Simulation summary

In4GaAs5 (I-4); PET-OMat-S (machine-learned potential); lowest optical phonon frequency at Γ (imaginary shown as negative) 61.14 cm⁻¹; κ<sub>l</sub>,avg (300 K) 13.04 W/(m K); κ<sub>lat</sub> ⊥ c at 300 K 13.18 W/(m K); c-axis κ<sub>lat</sub> at 300 K 12.77 W/(m K); orientation-averaged phonon thermal conductivity at 300 K for isotopically pure material 13.06 W/(m K)
rhombohedral BiCrO<sub>3</sub> (bismuth chromite) (R3c, rhombohedral); MACE-MPA-0 (machine-learned potential); lowest optical phonon frequency at Γ (imaginary shown as negative) 84.34 cm⁻¹
orthorhombic ordered In<sub>0.5</sub>Ga<sub>0.5</sub>As<sub>0.25</sub>P<sub>0.75</sub> (Pmm2, orthorhombic); r2SCAN; lowest optical phonon frequency at Γ (imaginary shown as negative) 59.03 cm⁻¹; κ<sub>l</sub>,avg (300 K) 29.41 W/(m K); orientation-averaged phonon thermal conductivity at 300 K for isotopically pure material 29.87 W/(m K)
L12 PtNi<sub>3</sub> (Pm-3m, cubic), +0.5% isotropic strain within the (001) plane; PET-OMat-S (machine-learned potential); lowest optical phonon frequency at Γ (imaginary shown as negative) 150.6 cm⁻¹
Hg2SeTe (P3m1), +2.25% uniaxial strain along [1-100], other dimensions held; Stillinger-Weber (force field); lowest optical phonon frequency at Γ (imaginary shown as negative) 27.84 cm⁻¹
cubic Mo<sub>2</sub>Rh (Fd-3m, cubic); r2SCAN; lowest optical phonon frequency at Γ (imaginary shown as negative) 73.32 cm⁻¹
Cu2HgSnS4 (I-42m); PBEsol; lowest optical phonon frequency at Γ (imaginary shown as negative) 45.14 cm⁻¹
L12 TiIr<sub>3</sub>, under biaxial strain of +2% in the (001) plane, other dimensions fixed; LDA; lowest optical phonon frequency at Γ (imaginary shown as negative) 121.1 cm⁻¹
SnB2ZrS3O3 (P1); MACE-MPA-0 (machine-learned potential); lowest optical phonon frequency at Γ (imaginary shown as negative) 48.31 cm⁻¹
trigonal BaSr<sub>2</sub>ZrAl<sub>2</sub>O<sub>9</sub> (P-3m1, trigonal), -0.5% isotropic strain within the (0001) plane; PET-OMat-S (machine-learned potential); lowest optical phonon frequency at Γ (imaginary shown as negative) 97.94 cm⁻¹
Mo4S2Se5Te (P3m1); GFN1-xTB (tight binding) (remark: doubtful: it relaxed to a cell whose proportions differ from the given one's by over 8%); lowest optical phonon frequency at Γ (imaginary shown as negative) 15.26 cm⁻¹
trigonal H<sub>2</sub>Sb<sub>2</sub>ZrO<sub>6</sub> (P-3m1, trigonal); r²SCAN+D3(BJ); lowest optical phonon frequency at Γ (imaginary shown as negative) -97.24 cm⁻¹
PbSnSSe (R3m), at 1 GPa; PBEsol; lowest optical phonon frequency at Γ (imaginary shown as negative) 44.05 cm⁻¹
matlockite-type PbFBr; r2SCAN; lowest optical phonon frequency at Γ (imaginary shown as negative) 37.77 cm⁻¹
orthorhombic Cu<sub>2</sub>MgTiS<sub>2</sub>Se<sub>2</sub> (Fmm2, orthorhombic); PBEsol; lowest optical phonon frequency at Γ (imaginary shown as negative) 50.92 cm⁻¹
baddeleyite-type titanium(IV) oxide (P2<sub>1</sub>/c, monoclinic), +3% isotropic strain within the (001) plane; PET-MAD-S 1.6 (machine-learned potential) (remark: doubtful); lowest optical phonon frequency at Γ (imaginary shown as negative) 87.80 cm⁻¹
trigonal MgCdZnO<sub>3</sub> (P-3m1, trigonal), -2% [0001] uniaxial strain; PBEsol; lowest optical phonon frequency at Γ (imaginary shown as negative) 60.85 cm⁻¹
tetragonal YScAl<sub>2</sub>N<sub>4</sub> (P4/mmm, tetragonal); r2SCAN; lowest optical phonon frequency at Γ (imaginary shown as negative) -248.4 cm⁻¹
Mg2Cd3ZnS6 (P-4m2); PBEsol; lowest optical phonon frequency at Γ (imaginary shown as negative) 39.84 cm⁻¹; one-third of the trace of the high-frequency dielectric tensor 5.430; κ<sub>l</sub>,avg (300 K) 9.378 W/(m K); κ<sub>lat</sub> ⊥ c at 300 K 10.47 W/(m K); c-axis κ<sub>lat</sub> at 300 K 7.204 W/(m K); orientation-averaged phonon thermal conductivity at 300 K for isotopically pure material 9.676 W/(m K)
tetragonal BeHgSn<sub>2</sub>As<sub>4</sub> (I-42m, tetragonal); PET-MAD-S 1.6 (machine-learned potential); lowest optical phonon frequency at Γ (imaginary shown as negative) 49.28 cm⁻¹
Be2Si2P3Sb (C2); PBEsol; lowest optical phonon frequency at Γ (imaginary shown as negative) 128.4 cm⁻¹
trigonal Ti<sub>5</sub>VAl<sub>2</sub>C<sub>4</sub> (P-3m1, trigonal); PBEsol; lowest optical phonon frequency at Γ (imaginary shown as negative) 77.65 cm⁻¹; ab-plane electron-phonon resistivity at 300 K 16.10 μΩ·cm; phonon contribution to the c-axis resistivity at 300 K 53.71 μΩ·cm; EPC constant λ 0.182; electron mean free path λ (300 K) 10.80 nm
Ti2N (P-3m1); LDA; lowest optical phonon frequency at Γ (imaginary shown as negative) 200.6 cm⁻¹
tetragonal AsTe<sub>3</sub> (P4/mmm, tetragonal); r2SCAN; lowest optical phonon frequency at Γ (imaginary shown as negative) -35.79 cm⁻¹